First-principles data

Calculations on a pair made of substitutional indium on the hafnium site and a hydrogen interstitial in monoclinic HfO2 (total magnetic moment 1 μB for q = +1 and 0 μB for q = 0) with HSE06 hybrid DFT (remark: the host also self-traps holes; from an extrapolated curve; such barriers missed their lab check, and real ones can be far lower) yield a classical capture barrier from the configuration-coordinate curves (hole capture at charge 0) of 0.14 eV and a Marcus capture barrier (hole capture at charge 0) of 0.17 eV.
Calculations on F-43m InSb containing 4.5×10²⁰ cm⁻³ of Tl_In defects (3.12% of In sites) (neutral dopants in a periodic supercell, lattice constants fixed at the undoped r2SCAN+rVV10 values, without SOC) with TASK on r²SCAN geometries (remark: not checked against measurements) yield a band velocity relative to the undoped band's (corrected for the array's band folding, conduction band, at the level that one electron per dopant would reach) of 0.98, a spectral weight kept by the unfolded band (conduction band, at the level that one electron per dopant would reach) of 95 %, a share of the band on Tl (conduction band, at the level that one electron per dopant would reach) of 8.2 % and a share of the band on the replaced atom before doping (conduction band, at the level that one electron per dopant would reach) of 1.5 %.
With PBE0-D3(BJ)//ωB97X-D3(BJ), we obtain for the gas-phase reaction between MoF5 and SiCl3 yielding MoF4 and SiCl3F by abstraction (remark: the same calculation in ωB97M-V missed its lab check on transition metals' reaction enthalpies) a reaction enthalpy at 298 K of -236.8 kJ/mol.
With r²SCAN on HSE06 geometries, we obtain for Ge on Al's site next to interstitial N in wurtzite AlN (P63mc) (charge +1, spin 1/2, about Cs symmetry, nucleus: N with 4 Al at 1.85 to 1.91 Å, 3.64 Å from the atom with the most spin, mean of 2 alike) a quadrupole coupling eQVzz/h of ¹⁴N of -0.64 MHz and a net spin on the atom (in its Voronoi cell) of 0.029 electrons.
Calculations on a pair made of substitutional gallium on the aluminum site and substitutional hafnium on the aluminum site in theta-Al2O3 (charge 0, spin 1/2, on the Al site with 4 O at a mean 1.77 Å and the Al site with 6 O at a mean 1.93 Å, about C1 symmetry, nucleus: Al with 6 O at 1.80 to 2.01 Å, 4.42 Å from the atom with the most spin) with DD-PBE0 on HSE06 geometries (remark: this charge is never the stable one) yield a quadrupole coupling eQVzz/h of ²⁷Al of -7.00 MHz and a net spin on the atom (in its Voronoi cell) of 0.007 electrons.
With LAK on r²SCAN geometries, we obtain for an O atom (bonded to 4 Zn at 1.97 to 2.14 Å) in amorphous Ga-Zn oxide (Ga:Zn = 1:5) (defect-free, quenched sample 5) (remark: such values missed their lab check; a learned potential made the glass) a quadrupole coupling C_Q of ¹⁷O of -1.75 MHz.
With r²SCAN+rVV10, we obtain for the band of the skeletal bend at Ti bonded to six O (mixed with the symmetric Hf-O stretch of O bonded to Hf and two Ti; one mode per cell) at the reacting site after the step HfCl4 → HfCl3* + Cl* on bare rutile TiO2(110) (1.1 nm² cell) (remark: not checked against measurements; the product may have lower forms) an infrared intensity (per cell, field normal to the surface) of 110 km/mol.
Calculations on CaTiO3 perovskite with 2 Na on Ca sites and 1 oxygen vacancy per 8 f.u. (lowest-energy configuration found, zero stress, space group P1, pseudocubic axes with a ≤ b ≤ c) with DFT (PBEsol) (remark: the same calculation in PBEsol on the r2SCAN+rVV10 structure missed its lab check) yield an optical permittivity along a of 5.89, an optical permittivity along b of 5.73 and an optical permittivity along c of 5.61.
Calculations on an O atom (bonded to C and Si, and to Ti of the surface; O-C 1.42 Å, O-Si 1.78 Å, O-surface Ti 2.10 Å; one of 2 alike) of intact adsorbed Si(OEt)4 on clean (100) surface of TiN (surface concentration Γ = 0.86 nm⁻²) with RPBE ΔSCF on r²SCAN+rVV10 geometries (remark: its lab check passed, but had no case like this; the hole is probably overscreened in this small cell) yield a core-level O 1s binding energy (from the Fermi level, calibrated to one measured line) of 532.75 eV.
Calculations on an In vacancy with added 2 H near the interface of amorphous HfO2 on amorphous In2O3 (3.0 Å into the amorphous In2O3 from interface 1) with HSE06 hybrid DFT (remark: one site in one model; includes a wider rearrangement of the stack; not checked against measurements) yield a binding energy (positive if bound) relative to 2 free H atoms (charge +3 before and after) of 8.98 eV, a binding energy (positive if bound) relative to 2 free H atoms (charge +1 before and after) of 9.13 eV, a binding energy (positive if bound) relative to 2 free H atoms (charge 0 before and after) of 7.93 eV, a binding energy (positive if bound) relative to 2 free H atoms (charge -1 before and after) of 8.25 eV, a binding energy (positive if bound) relative to 2 free H atoms (Fermi level at the VBM of amorphous In2O3) of 10.90 eV and a binding energy (positive if bound) relative to 2 free H atoms (Fermi level at mid-gap of amorphous In2O3) of 9.13 eV.
With rev-vdW-DF2, we obtain for a bilayer of GaSe-type GaInSe2 (Se-In-Ga-Se from the bottom) on ZrSe2 midway between AbC AbbA and AbC BccB stacking (stacking written from the bottom layer up, anion sites capitalized, lattice mismatch fully accommodated by strain) (remark: not checked against measurements) an electrostatic potential step (vacuum above minus below) of 292.5 mV.
With r²SCAN molecular dynamics, we obtain for the recoil ejection of H from the surface of H-passivated Si0.5Ge0.5(100)-2×1 (one H on every dimer atom) after an uptake of 0.8 HCl/nm² (outward normal impulse on the hydrogen atom, bound to 1 surface germanium atom and recessed 0.41 Å from the highest atom, recoil energy 3.327 eV, one trajectory in a 1.22 nm² cell at 0 K) a kinetic energy of the H along the normal (at 2.26 fs) of 2.31 eV, a kinetic energy of the H along the normal (at 5.26 fs) of 1.01 eV, a kinetic energy of the H along the normal (at 9.74 fs) of 0.46 eV and a kinetic energy of the H along the normal (at 16.1 fs) of 0.23 eV.